WTi3C4 (P63/mmc, no. 194), vacancy: C1 | r2SCAN, with the LDA for the positron, unrelaxed | positron lifetime with C1 missing 127 ps